We ran DD-PBE0 on HSE06 geometries on the Ir_Si defect in α-quartz SiO₂ (P3₂21, No. 154) (charge 0, spin 3/2, about C1 symmetry, nucleus: O with 1 Si at 1.62 Å and 1 Ir at 1.86 Å, 1.86 Å from the atom with the most spin, mean of 2 alike) and found that its isotropic ¹⁷O hyperfine constant A_iso is -8.76 MHz, its ¹⁷O anisotropic hfi parameter (A∥ − a)/2 is -7.23 MHz, its nuclear quadrupole coupling constant of ¹⁷O is -4.96 MHz and its local spin population from Voronoi analysis is 0.218 electrons.
We ran PBEsol on HSE06 geometries on interstitial Ru in monoclinic HfO2 (P21/c) (charge +2, spin 1, about Ci symmetry, nucleus: O with 4 Hf at 2.18 to 2.29 Å, 2.64 Å from the atom with the most spin, mean of 2 alike) (remark: the ground state is unsure) and found that its isotropic ¹⁷O hyperfine constant A_iso is -21.2 MHz, its ¹⁷O anisotropic hfi parameter (A∥ − a)/2 is -5.73 MHz and its local spin population from Voronoi analysis is 0.081 electrons.
We ran PBEsol on HSE06 geometries on the (V_Al + V_O) complex in θ-Al₂O₃ (charge +1, spin 1, on the Al site with 4 O at a mean 1.77 Å and the O site with 3 Al at a mean 1.83 Å, about C1 symmetry, nucleus: O with 3 Al at 1.79 to 1.94 Å, 4.8 Å from the atom with the most spin) and found that its isotropic ¹⁷O hyperfine constant A_iso is -14.6 MHz, its ¹⁷O anisotropic hfi parameter (A∥ − a)/2 is -32.7 MHz, its nuclear quadrupole coupling constant of ¹⁷O is -5.02 MHz and its local spin population from Voronoi analysis is 0.413 electrons.